Simulation summary

Al3Co3Ti2 [P4mm], V_Al[0] (12-fold site), 32 atoms per supercell | r²SCAN | D(E) averaged from about 0.4 eV below to about 0.4 eV above EF: 0.633 states/eV per atom
Pt2B [P63/mmc], Hf_Pt, Hf doping level: 6.25% | r²SCAN | D(E) averaged from about 0.4 eV below to about 0.4 eV above EF: 0.361 states/eV per atom
Hf2TaMoSi2 [Pmn21], neutral Si vacancy (next to 5 Hf, 1 Mo and 3 Ta), 24-atom cell | r2SCAN+D3(BJ) | D(E) averaged from about 0.4 eV below to about 0.4 eV above EF: 0.428 states/eV per atom
YSi3 [I4/mmm] | r2SCAN+SOC | D(E) averaged from about 0.4 eV below to about 0.4 eV above EF: 0.334 states/eV per atom
In8Te3Se2S3 [Cm], V_Se[0] (site 1 of 2), 48 atoms per supercell | optB88-vdW | D(E) averaged from about 0.4 eV below to about 0.4 eV above EF: 0.317 states/eV per atom
Pd5Fe4 [I4/mmm] | GGA-PBEsol | D(E) averaged from about 0.4 eV below to about 0.4 eV above EF: 0.954 states/eV per atom | near-EF spin polarization: -55.40 % | maximum spin magnetic moment on a single atom: 2.941 μB
GaZn2Ir4Ti [P4/mmm] | SOGGA | D(E) averaged from about 0.4 eV below to about 0.4 eV above EF: 0.204 states/eV per atom
Ti3NSe [Cmcm], Te_Se, 1 of 6 replaced | GGA-PBEsol | D(E) averaged from about 0.4 eV below to about 0.4 eV above EF: 0.647 states/eV per atom
Sn9Y2Sr [P4/mmm], V_Sn[0] (site 4 of 4), 24 atoms per supercell | DFT-LDA | D(E) averaged from about 0.4 eV below to about 0.4 eV above EF: 0.480 states/eV per atom
Ag4Cu5 [P3m1], Mg substituting for Ag (site 2 of 4), 3.57% Mg | mBEEF | D(E) averaged from about 0.4 eV below to about 0.4 eV above EF: 0.286 states/eV per atom
AlNi2Si2Ge [P21] | r²SCAN | D(E) averaged from about 0.4 eV below to about 0.4 eV above EF: 0.199 states/eV per atom | E_mix (ref. Ni2AlGe3 and Ni2AlSi3, both C2221): 4.550 meV atom⁻¹
PtSTe [C2/m], V_Pt[0], 36 atoms per supercell | r2SCAN+D3(BJ)-ATM | D(E) averaged from about 0.4 eV below to about 0.4 eV above EF: 0.241 states/eV per atom
anti-CdI2-type tantalum hemicarbide, Au_Ta, 1 of 18 replaced | r2SCAN+SOC | D(E) averaged from about 0.4 eV below to about 0.4 eV above EF: 0.251 states/eV per atom
FeMnBr4 [R-3m], S_Br (next to 3 Mn), 1 of 16 replaced | r2SCAN+rVV10 (remark: doubtful: the cells may be in different spin or electronic states, so their differences needn't come from the stated change) | D(E) averaged from about 0.4 eV below to about 0.4 eV above EF: 0.401 states/eV per atom | near-EF spin polarization: -27.23 %
Ag2PtSr5 [C2/c], Cd_Ag, Cd doping level: 12.5% | GGA-PBEsol | D(E) averaged from about 0.4 eV below to about 0.4 eV above EF: 0.603 states/eV per atom
Ba3SrAu4 [Im-3m], neutral Sr vacancy, 32-atom cell | HSEsol | D(E) averaged from about 0.4 eV below to about 0.4 eV above EF: 0.635 states/eV per atom